Simulation summary

formula; case; theory; computed minimum direct band gap [eV]
chernovite-(Y) (YAsO4); +1.6% uniaxial deformation along [100], cell otherwise fixed; PBE; 3.614